{"compound": "BH2Cl* → BHCl* + H* on Mo(111)", "method": "harmonic transition-state theory on r2SCAN+rVV10//rev-vdW-DF2", "remark": "the same calculation in rev-vdW-DF2 missed its lab check on barriers; the barrier may be far too high, as the path may not begin at the reactant's lowest pose; a reactant or product has no intact minimum", "log10 of the forward rate constant in s⁻¹ (200 °C)": 10.3}
{"compound": "bare Co(0001)", "system": "Mg atom (bonded to 3 C, and to 3 Co of the surface) of intact adsorbed MgCp2, coverage 1.19 per nm²", "method": "RPBE ΔSCF on r2SCAN+rVV10 geometries", "remark": "its lab check passed, but had no case like this; partly dissociated, with a bond stretched by over 18%; its calibration, in a metal, may not carry over; at best metastable, as a reacted form is lower", "core-level Mg 2p3/2 binding energy (from the Fermi level, calibrated to one measured line) [eV]": 50.06}
{"compound": "α-cristobalite SiO2(101) with 4.9 F per nm²", "system": "surface Si atom (bonded to F and 3 O, and to N of the adsorbate; 1.2 Å below the adsorbate-free surface's top heavy atom) beside reacted Zr(NMe2)4 (split into C6H18FN3Zr (with F from the slab, on O and Si) and C2H6N (on Si)), coverage 0.61 per nm²", "method": "r2SCAN ΔSCF on r2SCAN+rVV10 geometries", "remark": "its lab check passed, but had no case like this; other products may be lower", "core-level Si 2p3/2 binding energy (from the vacuum level of the adsorbate-free surface, calibrated to one measured line) [eV]": 109.48, "core-level Si 2p3/2 binding-energy shift (relative to the substrate's own line) [eV]": -0.30, "initial-state part of the Si 2p3/2 shift (relative to the substrate's own line) [eV]": 0.08, "final-state (screening) part of the Si 2p3/2 shift (relative to the substrate's own line) [eV]": -0.38}
{"compound": "formation of RuH(C6H6)F from Ru(C6H6) and HF by gas-phase oxidative addition", "method": "ωB97M-V//ωB97X-D3(BJ) (ωB97X-V for some structures)", "Eckart tunneling factor at the highest transition state (100 °C, triplet path)": 2.1, "Eckart tunneling factor at the highest transition state (200 °C, triplet path)": 1.6, "Eckart tunneling factor at the highest transition state (300 °C, triplet path)": 1.4, "Eckart tunneling factor at the highest transition state (400 °C, triplet path)": 1.2}
{"compound": "titanium nitride (TiN)", "space_group": "Fm-3m, cubic", "system": "lanthanum-on-titanium substitution (LaTi), rich limits set by the pure elements or spontaneous vacancies, ignoring other compounds", "method": "optB86b-vdW on r2SCAN geometries", "remark": "not checked against measurements", "solution energy (Ti-rich, La from bulk La) [eV]": 3.85, "solution energy (N-rich, La from bulk La) [eV]": 1.34}
{"compound": "Ru(0001), with a quarter layer of O in hcp hollows (2×2)", "system": "C atom (bonded to O and Cr, and to 3 Ru of the surface; one of 3 alike) of intact adsorbed Cr(CO)6, coverage 0.99 per nm²", "method": "PBEsol ΔSCF on r2SCAN+rVV10 geometries", "remark": "not checked against measurements; at best metastable, as a reacted form is lower", "core-level C 1s binding-energy shift (relative to C bonded to O and Cr in gaseous Cr(CO)6, after adding the adsorbate-free surface's work function) [eV]": -2.67}
{"compound": "4H-silicon carbide", "system": "vacancy–phosphorus complex (VSi–PSi), on the hexagonal site of Si and the quasi-cubic site of Si, net spin 2 μB at charge -1 and 1 μB at charge -2", "method": "HISS", "remark": "such values missed their lab check", "emission width at 0 K (electron capture at charge -1) [eV]": 0.43, "emission width at 0 K (hole capture at charge -2) [eV]": 0.41}
{"compound": "aluminum nitride (AlN)", "system": "chromium interstitial defect (Cr_i), charge +3, 3 unpaired electrons, no free-carrier scattering, 1e20 defects/cm³, 300 K, relaxation-time approximation", "method": "PBEsol (partly with r2SCAN force constants) + T-matrix and Boltzmann transport", "remark": "the same calculation in r2SCAN missed its lab check on dopants that give free carriers; the defect's scattering is probably a little low; leaves out scattering by the defect's spin or reorientation", "phonon frequency (below which 50% of the heat is carried) [THz]": 3.0, "phonon mean free path (below which 50% of the heat is carried) [nm]": 430}
{"compound": "LaF3 (0001)", "system": "ligand transfer F* + SiHCl(CH3)2 → H* + SiFCl(CH3)2, which hands H to a top La atom (originally bonded to 9 F), 1.33 nm² cell", "method": "HSE06-D3(BJ)//r2SCAN+rVV10", "remark": "r2SCAN+rVV10 missed its lab check on barriers; a higher saddle may lie on the way; a lower path may exist; the barrier may be largely the molecule's release from another site; the saddle covers only a later part of the step", "activation barrier (from the adsorbed state) [eV]": 1.05, "transition-state energy (relative to the separated reactants) [eV]": 0.37, "overall barrier (largest rise from any state to a later one, desorption included) [eV]": 1.64}
{"compound": "am-Ga2O3", "system": "Ga atom (bonded to 5 O; to 6 O without the defect; 2.95 Å from the defect) at interstitial H (charge -1; as a hydroxyl; nearest metals Ga at 2.3 Å, Ga at 2.5 Å, Ga at 2.7 Å, Ga at 2.8 Å and Ga at 3.0 Å)", "method": "HSE06 on r2SCAN geometries", "remark": "such values missed their lab check; a learned potential made the glass; metals trap two of the electrons; includes a lasting rearrangement of the glass", "quadrupole coupling C_Q of ⁷¹Ga [MHz]": 12.0}
{"compound": "freestanding (100)-oriented rutile SnO2 (P42/mnm) film 6 cation layers thick", "system": "2×1 cell, with 2 NH3 taken up on each face per 30 Å² cell", "method": "r2SCAN+rVV10", "remark": "not checked against measurements", "surface stress along the cell's 6.40 Å edge (positive if tensile) [N/m]": 1.19, "surface stress perpendicular to the cell's 6.40 Å edge (positive if tensile) [N/m]": -0.40, "magnitude of the shear surface stress along the cell's 6.40 Å edge [N/m]": 0.20}
{"compound": "zinc-doped ZrO2 in the polar Pca2_1 phase, Zn on 3.12% of cation sites with compensating V_O on 1.56% of O sites", "system": "(001) film at 0% biaxial strain, one quasi-random Zr31ZnO63 cell, uniform polarization reversal with the polar and spacer layers swapping roles", "method": "r2SCAN+rVV10", "mean travel of the anions relative to the cations [Å]": 0.544, "effective charge of an anion over its travel [e]": -1.97}
{"compound": "gas-phase conversion of SiHCl2OCH3 to SiCl2(OCH3)2 via protonolysis by CH3OH with release of H2", "method": "transition-state theory with Eckart tunneling on PW6B95-D3(BJ)//ωB97X-D3(BJ)", "remark": "the same calculation in ωB97M-V missed its lab check on rates", "log10 of the rate constant in cm³ molecule⁻¹ s⁻¹ (100 °C, high-pressure limit)": -30.7, "log10 of the rate constant in cm³ molecule⁻¹ s⁻¹ (200 °C, high-pressure limit)": -27.4, "log10 of the rate constant in cm³ molecule⁻¹ s⁻¹ (300 °C, high-pressure limit)": -25.2, "log10 of the rate constant in cm³ molecule⁻¹ s⁻¹ (400 °C, high-pressure limit)": -23.7}
{"compound": "substrate-free HfO2 film with a thickness of 2 cation layers, cut parallel to the (010) plane of the polar Pca21 crystal", "system": "polar axis c, with 2 H2O taken up on each face per 26 Å² cell", "method": "HSE06 on r2SCAN+rVV10 geometries", "remark": "not checked against measurements; the bare film is only metastable; sensitive to the arrangement of H", "change in ionisation energy from the bare film (from the bulk band edge, mean of both faces) [eV]": -0.47}
{"compound": "pristine bixbyite-type Y2O3(111)", "system": "O atom (bonded to C, and to Y of the surface) of intact adsorbed HCOOH, coverage 0.52 per nm²", "method": "r2SCAN on r2SCAN+rVV10 geometries", "remark": "at best metastable, as a reacted form is lower", "Bader charge of O (ground state) [e]": -1.32, "Bader charge of O (with the core hole, counting its charge) [e]": -0.73, "adsorbate's gain of Bader electrons with the core hole (which overstates the charge transfer)": 0.27}
{"compound": "sixth intermediate in the aqueous cleavage of the Si-N bond of Si(NH2)3-N(CH3)SiH3 (a cluster model of SiCN) by HF with H3O⁺", "system": "3 further explicit waters, etchant at 1 mol/L, its parts already together, associative path; at this point: adduct", "method": "B3LYP-D4/C-PCM", "Si-N distance (bond to the leaving group) [Å]": 2.023}